monoclinic CsK3Se6 (Cm, no. 8) / LAK (remark: doubtful: it includes the strain energy of another functional's geometry) / formation energy from the elements -0.9 eV per atom
rhombohedral IrCo3Si4 (R3, no. 146) / PW91 (remark: doubtful: it includes the strain energy of another functional's geometry) / formation energy from the elements -0.5 eV per atom